Relaxed structures from a DFT study of these cases:
- a Si dangling bond (backed by two Si and one O) with added O near the interface of HfO2/SiO2 on Si(001)
- a Si dangling bond (backed by two Si and one O) near the interface of HfO2/SiO2 on Si(001)

They can include metastable forms and reference structures, such as a clean host or a free molecule. Learned potentials proposed many of the starting structures, and made any amorphous part.

A periodic cell (H3Hf33O131Si122, net moment 1 μB), relaxed in r2SCAN:
289
Lattice="10.8885 0 0 0 10.8885 0 1.0762 -0.3654 37.9438" pbc="T T T"
O 2.806 2.831 0.175
Si 4.06 3.876 0.23
O 8.328 8.034 0.22
Si 9.438 9.219 0.168
Si 4.284 9.548 0.213
Si 2.185 7.171 0.255
Si 1.586 1.768 0.352
Si 7.451 1.87 0.447
Si 9.194 3.605 0.493
Si 7.203 6.889 0.45
Si 0.323 8.184 1.427
Si 2.908 0.107 1.502
Si 8.469 0.054 1.568
Si 5.67 8.238 1.639
Si 5.696 2.842 1.665
Si 3.095 5.541 1.66
Si 0.093 2.802 1.793
Si 8.362 5.373 1.782
Si 4.296 1.415 2.927
Si 9.856 6.827 2.905
Si 1.591 9.58 2.888
Si 7.071 9.602 2.948
Si 1.587 4.212 2.971
Si 9.768 1.315 3.092
Si 4.389 6.873 3.067
Si 6.961 4.143 3.152
Si 5.666 0.051 4.322
Si 2.948 2.791 4.315
Si 2.938 8.238 4.329
Si 8.455 8.204 4.287
Si 0.285 -0.013 4.391
Si 8.374 2.72 4.407
Si 0.252 5.523 4.385
Si 5.68 5.533 4.497
Si 1.62 1.414 5.712
Si 7.004 1.382 5.74
Si 4.279 4.128 5.743
Si 9.766 4.122 5.717
Si 1.602 6.882 5.725
Si 7.105 6.89 5.749
Si 9.779 9.535 5.719
Si 4.316 9.582 5.707
Si 8.399 0.02 7.068
Si 2.97 0.06 7.101
Si 0.24 2.761 7.089
Si 5.658 2.765 7.091
Si 2.939 5.508 7.095
Si 8.424 5.484 7.115
Si 0.234 8.194 7.113
Si 5.695 8.231 7.094
Si 9.742 1.393 8.433
Si 1.588 4.148 8.45
Si 4.327 6.845 8.449
Si 1.597 9.565 8.45
Si 4.331 1.416 8.476
Si 7.025 4.117 8.451
Si 9.772 6.842 8.492
Si 7.058 9.579 8.465
Si 11.082 0.01 9.797
Si 5.715 0.06 9.831
Si 8.37 2.739 9.819
Si 2.976 2.816 9.808
Si 5.674 5.476 9.831
Si 2.976 8.215 9.821
Si 8.391 8.203 9.849
Si 11.121 5.474 9.851
Si 1.583 1.41 11.047
Si 4.339 4.136 11.245
Si 9.706 4.116 11.167
Si 7.013 6.842 11.199
Si 1.609 6.852 11.184
Si 4.379 9.567 11.166
Si 9.729 9.565 11.236
Si 7.045 1.391 11.256
Si 2.988 0.115 12.384
Si 11.08 2.684 12.417
Si 5.697 2.758 12.64
Si 2.983 5.545 12.585
Si 8.359 5.484 12.566
Si 5.7 8.209 12.613
Si 11.13 8.197 12.557
Si 8.347 -0.012 12.671
Si 1.547 4.072 13.695
Si 1.689 9.631 13.723
Si 4.296 1.343 13.918
Si 9.799 1.349 13.907
Si 9.754 6.841 13.919
Si 7.03 4.143 14.022
Si 4.27 6.948 14.032
Si 7.022 9.508 14.138
Si 2.636 2.548 15.065
Si 10.955 5.206 15.072
Si 0.57 0.201 15.15
Si 8.74 2.979 15.195
Si 3.292 8.804 15.215
Si 5.115 10.432 15.228
Si 5.859 5.788 15.314
Si 8.263 7.871 15.461
O 1.579 1.411 15.576
O 9.86 4.101 15.653
O 7.075 6.791 15.735
H 0.856 5.832 16.153
O 3.046 3.356 16.405
O 8.195 2.194 16.514
O 11.211 10.263 16.541
H 5.398 -0.023 16.625
O 5.118 5.442 16.716
O 2.501 8.683 16.671
O 8.926 8.123 16.94
Si 1.294 9.389 17.537
O 6.473 3.566 17.833
Si 7.856 2.736 18.015
Si 2.582 3.409 17.965
O 10.034 5.94 17.974
O 1.062 4.013 18.068
Si 5.322 4.667 18.122
Si 9.794 7.529 18.201
O 11.237 8.265 18.205
O 9.219 3.505 18.48
O 2.661 1.925 18.567
O 3.83 4.235 18.621
Si 10.495 4.527 18.659
O 1.972 10.297 18.68
O 7.429 1.538 18.981
O 5.969 5.576 19.286
Si 2.064 0.789 19.544
O 9.014 7.781 19.618
O 11.445 1.288 19.899
O 6.645 10.103 19.995
O 10.717 4.776 20.221
Si 7.515 0.574 20.275
O 9.115 0.292 20.436
Si 6.395 5.212 20.817
O 2.934 0.608 20.879
Si 10.377 1.059 21.073
O 7.834 4.543 21.072
Si 9.199 8.026 21.226
Hf 5.985 8.836 21.348
O 5.278 4.188 21.433
O 6.394 6.693 21.496
O 10.381 8.977 21.577
O 7.063 1.239 21.663
O 3.244 5.782 21.665
O 4.13 8.251 21.835
O 10.028 2.45 21.897
Hf 9.717 4.491 21.853
O 9.312 6.607 22.059
O 7.865 8.611 22.051
O 2.859 3.161 22.17
Si 3.885 4.394 22.2
O 1.54 7.714 22.171
O 11.016 0.301 22.353
Si 3.01 7.213 22.373
O 5.366 10.315 22.599
Hf 3.155 1.057 22.808
O 11.298 4.842 23.149
Hf 0.686 9.255 23.146
Hf 7.587 6.676 23.339
O 2.578 9.977 23.291
Hf 6.574 0.876 23.564
O 4.898 1.985 23.606
O 1.587 1.833 23.732
O 6.474 5.048 23.806
O 3.836 4.635 23.852
O 8.864 4.894 23.94
Hf 10.433 1.552 23.989
O 8.408 2.005 24.01
O 3.357 7.247 24.046
O 5.88 7.661 24.018
Hf 1.847 3.849 24.187
Hf 4.424 9.233 24.162
Hf 10.434 6.055 24.75
O 11.469 7.849 24.68
O 8.742 7.483 24.782
O 10.646 10.62 24.756
O 6.215 10.173 24.91
Hf 7.5 3.636 25.018
Hf 5.043 5.954 24.982
O 3.706 0.353 25.071
O 11.001 3.099 25.262
O 1.384 5.501 25.479
O 6.582 1.698 25.556
Hf 4.542 2.222 25.751
O 2.716 3.03 25.903
O 5.588 4.038 25.902
Hf 2.159 7.333 26.043
O 3.716 8.793 26.057
O 6.708 6.289 26.305
O 3.768 6.038 26.514
O 8.603 9.794 26.524
O 9.778 6.011 26.611
Hf 6.813 -0.237 26.784
Hf 8.302 7.611 26.787
Hf 10.514 10.451 26.836
O 1.456 0.797 26.869
O 7.998 3.78 26.904
O 1.277 9.139 26.895
Hf 3.008 10.489 26.942
O 9.917 1.484 27.033
Hf 0.924 2.733 27.174
O 4.7 0.89 27.356
O 6.525 8.807 27.564
Hf 6.509 4.933 27.89
O 9.968 7.955 28.033
O 1.962 6.923 28.093
O 7.275 1.153 28.185
O 10.384 3.935 28.184
O 2.234 3.788 28.333
Hf 8.878 2.518 28.407
O 4.9 3.66 28.389
Hf 3.381 5.473 28.508
O 7.999 6.226 28.552
Hf 9.935 5.863 28.766
O 5.234 6.38 28.862
O 2.731 9.754 28.91
O 10.587 10.354 28.896
Hf 11.695 8.543 29.003
Hf 5.609 1.913 29.189
O 0.868 1.874 29.381
O 7.275 3.482 29.39
Hf 5.846 8.322 29.418
O 5.437 10.468 29.623
O 3.737 1.498 29.874
O 11.087 6.916 30.108
Hf 2.338 2.922 30.2
O 9.221 1.887 30.299
O 2.959 5.056 30.395
O 7.419 8.332 30.457
Hf 3.659 10.375 30.517
Hf 10.823 0.482 30.704
O 9.543 4.695 30.662
O 4.433 8.464 30.863
O 11.678 9.354 30.926
O 5.808 2.529 31.212
Hf 7.903 3.19 31.437
O 1.914 0.848 31.599
O 1.049 3.673 31.627
Si 10.561 4.488 31.886
Si 7.77 8.509 32.041
O 3.479 3.314 32.141
O 7.1 4.932 32.078
Hf 11.134 7.794 32.123
O 2.402 7.161 32.22
O 9.167 7.756 32.243
O 9.889 0.257 32.432
Hf 2.505 5.138 32.445
Si 4.825 2.516 32.515
O 7.702 10.029 32.463
O 11.226 5.752 32.631
O 3.144 9.773 32.646
O 7.649 1.718 32.679
O 4.252 1.006 32.785
O 6.518 7.62 32.786
O 9.698 3.538 32.909
O 4.747 5.925 32.908
Hf 4.073 7.918 32.888
Si 2.719 0.413 32.963
Si 6.393 5.954 33.069
Si 8.46 0.459 33.352
O 5.445 3.097 33.911
O 11.19 8.52 33.965
O 1.969 0.711 34.327
O 2.492 5.214 34.409
O 9.308 1.524 34.549
Si 9.91 2.977 34.494
O 7.106 5.772 34.531
O 7.578 -0.186 34.722
O 3.468 7.656 34.781
O 11.501 2.879 34.982
O 3.316 2.69 35.33
O 9.188 4.225 35.3
O 9.434 6.937 35.25
Si 1.884 1.939 35.389
Si 4.94 2.674 35.403
Si 2.565 6.458 35.411
Si 10.773 7.881 35.36
Si 8.43 5.673 35.459
O 5.502 1.196 35.768
O 1.079 6.927 35.881
Si 6.805 0.239 36.036
O 10.664 9.075 36.507
O 5.478 3.698 36.575
O 1.834 1.259 36.881
O 3.128 5.922 36.853
O 6.174 9.85 36.906
O 7.834 1.042 37.007
O 7.871 5.799 37
H 10.794 3.717 37.142
O 4.25 8.043 37.756

A periodic cell (H3Hf33O131Si122, charge +1), relaxed in HSE06:
289
Lattice="10.8885 0 0 0 10.8885 0 1.0762 -0.3654 37.9438" pbc="T T T"
O 3.013 8.267 0.045
O 2.838 2.734 0.215
Si 9.457 9.263 0.246
Si 4.142 9.425 0.232
Si 4.029 3.844 0.272
O 8.317 8.109 0.264
Si 1.595 1.715 0.394
Si 2.001 7.041 0.357
Si 7.186 6.978 0.468
Si 7.515 1.793 0.552
Si 9.178 3.575 0.61
Si 0.236 8.139 1.544
Si 2.829 0.031 1.639
Si 5.669 2.762 1.648
Si 8.471 0.01 1.713
Si 3.022 5.452 1.719
Si 8.301 5.379 1.824
Si 5.611 8.194 1.754
Si 0.091 2.749 1.878
Si 4.27 1.365 2.963
Si 9.778 6.797 2.987
Si 1.52 9.519 2.99
Si 7.02 9.564 3.027
Si 1.565 4.144 3.056
Si 4.328 6.799 3.116
Si 9.768 1.277 3.192
Si 6.907 4.091 3.151
Si 5.625 0.022 4.39
Si 2.922 2.729 4.386
Si 8.336 2.699 4.448
Si 0.2 5.473 4.438
Si 2.897 8.18 4.398
Si 8.396 8.157 4.377
Si 5.634 5.456 4.54
Si 0.246 10.829 4.503
Si 1.599 1.362 5.785
Si 6.974 1.352 5.784
Si 4.244 4.072 5.803
Si 9.724 4.081 5.768
Si 1.555 6.827 5.777
Si 7.047 6.826 5.797
Si 4.278 9.536 5.756
Si 9.727 9.488 5.796
Si 8.356 -0.011 7.121
Si 0.205 2.72 7.137
Si 5.63 2.72 7.145
Si 2.899 5.46 7.141
Si 5.653 8.182 7.14
Si 2.944 0.009 7.164
Si 8.384 5.439 7.167
Si 11.084 8.144 7.167
Si 4.305 1.371 8.523
Si 9.708 1.354 8.475
Si 1.552 4.105 8.491
Si 6.992 4.073 8.495
Si 4.286 6.801 8.487
Si 9.733 6.798 8.535
Si 1.562 9.518 8.493
Si 7.019 9.537 8.502
Si 11.049 -0.031 9.828
Si 2.946 2.776 9.84
Si 5.686 0.016 9.87
Si 8.34 2.698 9.857
Si 5.64 5.438 9.861
Si 11.089 5.433 9.887
Si 2.943 8.173 9.857
Si 8.358 8.168 9.88
Si 1.554 1.37 11.067
Si 9.675 4.077 11.194
Si 1.577 6.814 11.211
Si 6.98 6.807 11.218
Si 4.348 9.526 11.194
Si 7.017 1.349 11.285
Si 4.309 4.098 11.268
Si 9.698 9.53 11.26
Si 2.961 0.079 12.4
Si 11.053 2.644 12.43
Si 2.959 5.512 12.6
Si 8.329 5.454 12.575
Si 5.674 8.174 12.631
Si 11.102 8.166 12.573
Si 8.321 -0.049 12.692
Si 5.668 2.723 12.656
Si 1.522 4.037 13.694
Si 1.662 9.598 13.734
Si 4.271 1.305 13.925
Si 9.776 1.314 13.918
Si 9.724 6.81 13.922
Si 7.003 4.115 14.022
Si 4.246 6.916 14.042
Si 6.997 9.471 14.148
Si 2.613 2.518 15.059
Si 10.929 5.175 15.06
Si 0.552 0.175 15.155
Si 8.716 2.956 15.182
Si 3.273 8.772 15.215
Si 5.091 10.395 15.228
Si 5.843 5.761 15.313
Si 8.239 7.841 15.462
O 1.555 1.388 15.569
O 9.832 4.075 15.634
O 7.056 6.761 15.735
H 0.83 5.797 16.142
O 3.028 3.337 16.39
O 8.168 2.182 16.503
O 11.204 10.242 16.547
H 5.373 -0.064 16.626
O 5.105 5.413 16.713
O 2.49 8.658 16.672
O 8.91 8.096 16.936
Si 1.287 9.366 17.533
Si 2.572 3.39 17.947
O 6.465 3.553 17.85
Si 7.848 2.725 18
O 10.034 5.924 17.966
O 1.056 3.995 18.06
Si 5.307 4.646 18.118
Si 9.788 7.509 18.19
O 11.226 8.248 18.201
O 2.654 1.903 18.54
O 9.211 3.492 18.462
O 3.818 4.209 18.611
Si 10.489 4.508 18.639
O 1.967 10.271 18.678
O 7.436 1.521 18.963
O 5.944 5.562 19.283
Si 2.061 0.773 19.516
O 9.014 7.756 19.612
O 11.446 1.276 19.878
O 6.657 10.088 19.963
Si 7.523 0.557 20.247
O 10.701 4.75 20.203
O 9.121 0.277 20.415
Si 6.378 5.2 20.806
O 2.932 0.61 20.853
Si 10.379 1.044 21.044
O 7.817 4.542 21.076
Si 9.194 8.001 21.213
Hf 5.99 8.816 21.299
O 5.27 4.178 21.432
O 6.373 6.677 21.49
O 7.074 1.215 21.637
O 10.361 8.958 21.585
O 3.244 5.78 21.662
Hf 9.705 4.478 21.827
O 10.026 2.43 21.881
O 4.145 8.248 21.86
O 7.852 8.576 22.028
O 9.31 6.589 22.056
O 1.553 7.724 22.141
O 2.848 3.168 22.168
Si 3.88 4.391 22.194
O 11.024 0.291 22.325
Si 3.013 7.21 22.362
O 5.403 10.282 22.574
Hf 3.137 1.057 22.774
O 11.272 4.822 23.14
Hf 0.693 9.253 23.116
Hf 7.574 6.658 23.32
O 2.587 9.98 23.27
Hf 6.575 0.865 23.528
O 4.89 1.959 23.571
O 1.579 1.836 23.709
O 3.834 4.625 23.845
O 6.466 5.033 23.818
Hf 10.431 1.561 23.943
O 8.85 4.884 23.933
O 8.401 2.006 23.996
O 3.346 7.236 24.034
O 5.875 7.632 24.03
Hf 4.435 9.217 24.123
Hf 1.838 3.848 24.169
O 11.457 7.847 24.649
Hf 10.421 6.051 24.722
O 10.637 10.631 24.726
O 8.724 7.458 24.775
O 6.215 10.172 24.891
Hf 7.493 3.628 25.008
Hf 5.038 5.941 24.983
O 3.708 0.35 25.056
O 11.001 3.082 25.251
O 1.372 5.503 25.445
O 6.571 1.696 25.524
Hf 4.534 2.21 25.703
O 2.709 3.024 25.884
O 5.579 4.029 25.924
Hf 2.15 7.335 26
O 3.704 8.793 26.019
O 6.693 6.288 26.322
O 3.75 6.047 26.5
O 8.607 9.783 26.513
O 9.785 6.013 26.598
Hf 6.825 -0.232 26.752
Hf 8.298 7.597 26.776
Hf 10.525 10.446 26.779
O 1.456 0.791 26.852
O 7.981 3.772 26.903
O 1.278 9.138 26.863
Hf 3.017 10.489 26.903
O 9.929 1.474 27.036
Hf 0.935 2.729 27.152
O 4.686 0.916 27.342
O 6.509 8.837 27.562
Hf 6.507 4.936 27.89
O 9.973 7.947 28.014
O 1.932 6.914 28.055
O 7.257 1.154 28.178
O 10.383 3.93 28.196
O 2.24 3.804 28.313
Hf 8.868 2.515 28.368
O 4.905 3.694 28.464
Hf 3.374 5.488 28.481
O 8.025 6.186 28.538
Hf 9.957 5.876 28.735
O 5.214 6.414 28.84
O 2.776 9.724 28.862
O 10.623 10.343 28.861
Hf 0.833 8.528 28.963
Hf 5.591 1.894 29.194
O 0.927 1.885 29.354
O 7.295 3.48 29.403
Hf 5.77 8.349 29.391
O 5.397 10.495 29.64
O 3.73 1.52 29.902
O 11.064 6.958 30.109
Hf 2.36 2.989 30.193
O 9.27 1.887 30.258
O 2.893 5.13 30.369
O 7.381 8.219 30.376
Hf 3.602 10.375 30.515
Hf 10.895 0.502 30.569
O 9.546 4.661 30.759
O 4.423 8.501 30.908
O 0.923 9.375 30.871
O 5.86 2.499 31.241
Hf 7.931 3.252 31.385
O 1.943 0.864 31.605
O 1.076 3.706 31.659
Si 7.722 8.423 31.938
Si 10.596 4.513 31.964
O 3.521 3.411 32.05
O 7.076 4.929 32.092
Hf 11.171 7.879 32.119
O 9.184 7.868 32.2
O 9.89 0.103 32.263
O 2.415 7.237 32.266
O 7.472 9.968 32.308
Hf 2.532 5.212 32.443
Si 4.831 2.611 32.502
O 7.833 1.723 32.627
O 11.255 5.832 32.607
O 3.214 9.857 32.701
O 6.524 7.6 32.762
Si 8.423 0.259 32.912
O 4.245 1.143 32.892
Si 2.742 0.488 32.989
O 4.739 5.973 32.955
Hf 4.074 7.982 32.971
O 9.802 3.607 33.086
Si 6.386 5.954 33.092
O 5.421 3.319 33.849
O 11.201 8.704 33.936
O 1.92 0.792 34.312
O 2.434 5.211 34.417
O 8.29 0.071 34.534
O 7.192 5.841 34.512
Si 9.995 3.437 34.733
O 3.414 7.63 34.825
O 11.519 2.892 35.116
O 8.81 2.503 35.253
O 9.636 4.902 35.312
O 9.271 7.451 35.27
Si 1.962 1.955 35.44
O 3.497 2.52 35.37
Si 5.123 2.783 35.366
Si 2.448 6.465 35.424
Si 10.763 8.126 35.356
Si 7.83 1.23 35.547
O 6.237 1.604 35.526
Si 8.488 6.053 35.465
O 11.837 6.99 35.765
O 5.419 3.787 36.633
O 10.794 9.207 36.613
O 1.863 1.258 36.914
O 2.887 5.901 36.9
O 8.23 0.813 37.049
O 7.868 5.984 36.977
O 5.937 9.744 37.012
H 10.761 3.655 37.244

A periodic cell (H3Hf33O131Si122, charge -1), relaxed in HSE06:
289
Lattice="10.8885 0 0 0 10.8885 0 1.0762 -0.3654 37.9438" pbc="T T T"
O 2.804 2.819 0.177
O 8.339 8.018 0.227
Si 9.439 9.211 0.202
Si 4.281 9.544 0.24
Si 4.056 3.864 0.261
Si 2.18 7.177 0.287
Si 1.591 1.754 0.382
Si 7.44 1.849 0.497
Si 9.175 3.578 0.543
Si 7.206 6.886 0.478
Si 0.319 8.18 1.438
Si 2.908 0.1 1.515
Si 8.469 0.036 1.587
Si 5.669 8.229 1.644
Si 5.685 2.833 1.683
Si 3.093 5.535 1.661
Si 0.095 2.784 1.805
Si 8.35 5.367 1.797
Si 4.29 1.405 2.95
Si 9.853 6.818 2.92
Si 1.59 9.572 2.902
Si 1.585 4.205 2.984
Si 7.066 9.589 2.967
Si 9.769 1.3 3.107
Si 4.389 6.862 3.077
Si 6.954 4.133 3.168
Si 5.661 0.039 4.324
Si 2.943 2.785 4.314
Si 2.938 8.226 4.324
Si 8.454 8.194 4.287
Si 0.286 -0.023 4.397
Si 8.37 2.708 4.402
Si 0.251 5.514 4.384
Si 5.677 5.527 4.502
Si 1.619 1.408 5.716
Si 7.001 1.372 5.739
Si 4.274 4.12 5.745
Si 9.762 4.112 5.714
Si 1.6 6.874 5.725
Si 9.776 9.525 5.722
Si 4.312 9.569 5.709
Si 7.105 6.883 5.753
Si 8.396 0.013 7.057
Si 2.97 0.052 7.092
Si 0.237 2.754 7.078
Si 5.656 2.756 7.08
Si 2.936 5.503 7.085
Si 8.423 5.474 7.106
Si 0.233 8.186 7.104
Si 5.693 8.223 7.086
Si 9.74 1.385 8.423
Si 1.585 4.142 8.439
Si 7.022 4.108 8.44
Si 4.324 6.837 8.44
Si 1.596 9.558 8.441
Si 4.33 1.408 8.468
Si 9.771 6.833 8.483
Si 7.056 9.573 8.456
Si 11.079 0.003 9.777
Si 5.715 0.053 9.814
Si 8.368 2.732 9.799
Si 2.973 2.811 9.788
Si 5.671 5.469 9.81
Si 11.121 5.467 9.835
Si 2.976 8.209 9.803
Si 8.39 8.197 9.828
Si 1.58 1.405 11.026
Si 9.704 4.109 11.148
Si 7.044 1.385 11.238
Si 4.337 4.131 11.224
Si 1.609 6.846 11.167
Si 7.009 6.836 11.176
Si 4.377 9.562 11.151
Si 9.728 9.559 11.216
Si 2.987 0.112 12.355
Si 11.077 2.678 12.389
Si 8.357 5.482 12.532
Si 11.128 8.194 12.529
Si 8.347 -0.019 12.645
Si 5.693 2.754 12.612
Si 2.986 5.542 12.56
Si 5.7 8.201 12.587
Si 1.547 4.066 13.665
Si 1.688 9.628 13.695
Si 4.293 1.34 13.888
Si 9.796 1.345 13.883
Si 9.748 6.839 13.889
Si 7.028 4.143 13.988
Si 4.275 6.942 14.012
Si 7.024 9.498 14.108
Si 2.634 2.543 15.03
Si 10.945 5.198 15.026
Si 0.572 0.201 15.111
Si 8.733 2.98 15.156
Si 3.297 8.803 15.176
Si 5.115 10.423 15.183
Si 5.869 5.784 15.284
Si 8.262 7.867 15.432
O 1.577 1.41 15.542
O 9.849 4.101 15.615
O 7.077 6.79 15.717
H 0.834 5.816 16.12
O 3.033 3.346 16.382
O 8.186 2.211 16.488
O 11.221 10.273 16.514
H 5.394 -0.038 16.584
O 2.514 8.699 16.644
O 5.147 5.422 16.696
O 8.926 8.115 16.92
Si 1.305 9.4 17.498
Si 2.579 3.413 17.936
O 6.473 3.547 17.862
Si 7.868 2.734 17.99
O 10.049 5.954 17.981
O 1.067 4.027 18.063
Si 5.327 4.659 18.104
Si 9.805 7.544 18.176
O 11.245 8.28 18.172
O 9.222 3.517 18.453
O 2.645 1.937 18.559
O 3.831 4.232 18.591
Si 10.498 4.532 18.642
O 1.972 10.303 18.658
O 7.477 1.525 18.961
O 5.958 5.567 19.282
Si 2.055 0.79 19.519
O 9.044 7.804 19.608
O 11.436 1.272 19.892
O 6.646 10.111 19.984
O 10.701 4.755 20.211
Si 7.52 0.576 20.263
O 9.112 0.283 20.463
Si 6.382 5.211 20.811
O 2.925 0.622 20.858
Si 10.38 1.053 21.073
O 7.817 4.546 21.085
Si 9.2 8.021 21.217
Hf 5.982 8.832 21.322
O 5.263 4.2 21.438
O 6.378 6.69 21.491
O 7.051 1.243 21.644
O 10.363 8.969 21.626
O 3.232 5.795 21.679
Hf 9.709 4.491 21.844
O 4.134 8.255 21.832
O 10.032 2.444 21.899
O 9.302 6.599 22.043
O 7.854 8.592 22.029
O 2.852 3.179 22.177
Si 3.876 4.408 22.207
O 1.547 7.734 22.178
O 11.029 0.304 22.353
Si 3.014 7.229 22.38
O 5.397 10.292 22.599
Hf 3.133 1.067 22.784
O 11.277 4.836 23.157
Hf 0.692 9.265 23.16
Hf 7.579 6.675 23.329
O 2.592 9.99 23.286
Hf 6.574 0.88 23.547
O 4.879 1.96 23.59
O 1.582 1.849 23.724
O 6.47 5.052 23.821
O 3.832 4.643 23.856
O 8.854 4.901 23.94
Hf 10.435 1.565 23.982
O 8.404 2.012 24.008
O 3.36 7.262 24.049
O 5.879 7.655 24.033
Hf 1.84 3.859 24.196
Hf 4.432 9.243 24.169
Hf 10.424 6.063 24.75
O 11.465 7.858 24.689
O 8.734 7.473 24.779
O 10.65 10.641 24.761
O 6.217 10.189 24.914
Hf 7.492 3.642 25.029
Hf 5.044 5.954 24.998
O 3.704 0.347 25.09
O 11.005 3.093 25.269
O 6.572 1.712 25.532
O 1.377 5.513 25.471
Hf 4.532 2.212 25.731
O 2.712 3.033 25.9
O 5.579 4.036 25.912
Hf 2.158 7.339 26.053
O 3.708 8.801 26.061
O 6.703 6.292 26.322
O 3.76 6.048 26.521
O 8.612 9.799 26.526
O 9.775 6.022 26.613
Hf 6.825 -0.227 26.784
Hf 8.306 7.611 26.793
Hf 10.523 10.466 26.846
O 1.462 0.801 26.885
O 7.985 3.785 26.916
O 1.28 9.149 26.907
Hf 3.011 10.491 26.962
O 9.924 1.494 27.055
Hf 0.924 2.735 27.19
O 4.702 0.913 27.354
O 6.537 8.828 27.576
Hf 6.512 4.947 27.912
O 9.971 7.952 28.041
O 1.963 6.93 28.095
O 7.269 1.172 28.179
O 10.381 3.945 28.186
O 2.237 3.792 28.339
Hf 8.876 2.53 28.42
O 4.904 3.695 28.428
Hf 3.386 5.478 28.523
O 8.005 6.237 28.558
Hf 9.94 5.874 28.777
O 5.232 6.406 28.869
O 2.736 9.761 28.93
O 10.592 10.355 28.898
Hf 11.695 8.55 29.015
Hf 5.608 1.926 29.198
O 0.866 1.886 29.396
O 7.278 3.487 29.405
Hf 5.85 8.348 29.433
O 5.434 10.485 29.622
O 3.737 1.511 29.876
O 11.09 6.924 30.111
Hf 2.338 2.934 30.212
O 9.213 1.887 30.302
O 2.945 5.058 30.399
O 7.416 8.363 30.476
Hf 3.665 10.394 30.538
Hf 10.817 0.484 30.719
O 9.56 4.691 30.674
O 4.448 8.494 30.882
O 11.659 9.356 30.933
O 5.816 2.521 31.226
Hf 7.909 3.188 31.461
O 1.913 0.842 31.605
O 1.061 3.675 31.648
Si 10.573 4.487 31.901
O 3.496 3.326 32.136
O 7.102 4.929 32.094
Hf 11.139 7.797 32.146
Si 7.78 8.515 32.059
O 2.416 7.166 32.229
O 9.174 7.756 32.231
O 9.887 0.27 32.437
Si 4.827 2.514 32.528
Hf 2.518 5.145 32.467
O 7.72 10.025 32.5
O 11.241 5.756 32.628
O 7.657 1.717 32.691
O 3.142 9.778 32.652
O 4.242 1.004 32.763
O 6.534 7.619 32.795
O 9.712 3.542 32.924
O 4.763 5.939 32.922
Hf 4.082 7.924 32.911
Si 2.713 0.413 32.974
Si 6.409 5.958 33.088
Si 8.466 0.467 33.383
O 5.436 3.077 33.927
O 11.169 8.524 33.98
O 1.971 0.714 34.334
O 2.502 5.238 34.419
Si 9.922 2.982 34.516
O 7.125 5.777 34.541
O 9.317 1.532 34.552
O 7.588 -0.17 34.746
O 3.477 7.665 34.788
O 11.509 2.868 35.002
O 3.319 2.677 35.332
O 9.2 4.233 35.304
O 9.445 6.935 35.258
Si 1.89 1.927 35.419
Si 4.942 2.661 35.433
Si 2.575 6.474 35.434
Si 10.771 7.892 35.387
Si 8.441 5.678 35.486
O 5.511 1.185 35.774
O 1.088 6.944 35.877
Si 6.811 0.233 36.071
O 10.663 9.073 36.533
O 5.473 3.683 36.596
O 1.849 1.24 36.896
O 3.128 5.942 36.869
O 6.17 9.846 36.923
O 7.837 1.031 37.038
O 7.881 5.803 37.014
H 10.745 3.667 37.173
O 4.242 8.049 37.774
